Calculated properties

Li7 Nb1 O6 [R3], +1% isotropic strain within the (11-20) plane / r²SCAN (remark: doubtful) / electron effective mass m*: 2.86 m0
Hg3 Mg5 S7 Se1 [P3m1] / PBEsol / electron effective mass m*: 0.14 m0
C2 O6 P2 S2 [C2/c], at 6 gigapascals / rVV10 (remark: doubtful) / electron effective mass m*: 1.08 m0
PbPdSe2O6 [C2/c], on the lattice of BaPdSe2O6 / PBEsol / electron effective mass m*: 1.75 m0
Al1 Cl6 In1 [C2] / r2SCAN+D3(BJ) / electron effective mass m*: 0.90 m0
wolframite indium niobate, +1.5% strain along the [010] axis, no transverse cell relaxation / r²SCAN (remark: doubtful) / electron effective mass m*: 1.15 m0
I6 In2 Rb1 Y1 [R3] / PBEsol (remark: doubtful) / electron effective mass m*: 1.76 m0
Li2BaSiO4 [I-42m], -2% biaxial strain in the (100) plane / r²SCAN / electron effective mass m*: 0.63 m0